First-principles data

[OFR2] V5Al2 (space group C2/m), (100) surface, 9.1 Å film (remark: doubtful: it includes the strain energy of another functional's geometry): surface energy per unit area = 2.54 J/m^2
[DFT-HSE06] AgZnGa (space group I4mm), point defect Al_{Zn}, site fraction 1/9 (remark: doubtful): energy of substitution = 0.17 eV
[DFT-HSE06] ordered Cd0.8Hg0.2Se (space group R3m), (11-20)-oriented surface, 4.3 Å thick: computed Eg (direct) = 2.540 eV
[DFT-PBEsol] Ca3IrSn3 (space group C2/m), (001) surface, 14.3 Å film: electron work function = 3.74 eV